Calculations on Mn₂CrTeS₂ (Ibam) with DFT-r2SCAN (remark: with spin-orbit coupling) yield a ΔE vs. competing phases of 81 meV/atom.

With r2SCAN+U, we obtain for Cu3HgMnAsO6 (C2) (remark: with spin-orbit coupling) a ΔE vs. competing phases of 122 meV/atom.

With DFT-r2SCAN, we obtain for Y₂VMnC₃ (C2/m) a ΔE vs. competing phases of 49 meV/atom and an electronic density of states at the Fermi level N(E_F) of 0.38 per eV per atom.

With r2SCAN+U, we obtain for LuCr2Mo5O12 (R3) a ΔE vs. competing phases of 35 meV/atom.